| Formula | Symmetry | System | Theory | Remark | Result | experimental value |
|---|---|---|---|---|---|---|
| Ga2O3 | Immm | - | DFT (r2SCAN) | - | ε_∞ (r2SCAN) 3.89 | Ga2O3 (β, C2/m): electronic permittivity = 3.6 |
| VMnO₃ | Pnma | - | r2SCAN+U | - | E_form -2.3 eV/atom | - |
| Bi₂CdMnCs | P4₂/mmc | - | DFT (r2SCAN) | - | E_form -0.3 eV/atom | - |
| TlPbOI | C2/m | - | r2SCAN+rVV10 | - | D_calc 7.92 g/cc; energy above the convex hull of competing phases 9 meV per atom; energy of cohesion 3.43 eV/atom | - |
| CoSbO₆P | P1̄ | - | r2SCAN+U+rVV10 | - | largest atomic magnetic moment 2.58 Bohr magnetons; magnetization 0.00 T; E(lowest non-FM order) − E(FM) -4 meV per magnetic atom | - |
| HgP₂ | P3̄m1 | - | r2SCAN+rVV10 | - | volume 23 A^3/atom | - |
| Ti₃N | P6₂22 | - | DFT (r2SCAN) | - | calculated band gap 0.0 eV | - |
| Ni4Pd4CuCd | P4/mmm | - | DFT (r2SCAN) | the magnetic order is undecided | net magnetic moment μ 0.4 μ_B/atom | - |
| CoK₂N | I4/mcm | double counting: fixed, bands: r2scan, kelvin: 600 | r2SCAN+DMFT at 600 K with a fixed double counting, paramagnetic | - | paramagnetic DMFT band gap 0.0 eV; largest long-lived local moment along one axis in paramagnetic DMFT 1.07 Bohr magnetons; maximum DMFT instantaneous local moment √⟨m_z²⟩ 1.61 Bohr magnetons | - |
| HfNiTe | P4/nmm | - | r2SCAN+rVV10 | - | E_form -0.4 eV/atom | - |
| Al₃Mn₄Hf₂C₃ | Cmcm | j: 0.95, double counting: fixed, bands: r2scan, kelvin: 600 | r2SCAN+DMFT at 600 K with J = 0.95 eV and a fixed double counting, paramagnetic | - | paramagnetic DMFT band gap 0.0 eV; largest long-lived local moment along one axis in paramagnetic DMFT 0.79 Bohr magnetons; maximum DMFT instantaneous local moment √⟨m_z²⟩ 2.20 Bohr magnetons | - |
| WAsO₄ | P3 | - | r2SCAN+rVV10 | - | E_form -1.8 eV/atom | - |
| (111)-oriented Ni₃Co₂₀B₆ surface | Fm3̄m | - | DFT (r2SCAN) | - | surface energy per unit area 2.4 J m⁻² | - |
| W₂CuO₇ | C2/c | - | r2SCAN+rVV10 | - | E_form -2.0 eV/atom | - |
| Be₃Th₅Si₃ | Amm2 | - | the learned potential PET-MAD, at its own relaxed structure and not DFT's | - | volume after relaxation with a machine learning potential 21.33 A^3/atom; formation energy from a machine learning potential at its own optimized geometries -0.515 eV/atom; energy relative to competing phases from a machine-learning potential at its own optimized geometries 22 meV per atom | - |
| HfZn₃S₅ | P3m1 | - | r2SCAN+rVV10 | - | calculated band gap 1.3 eV | - |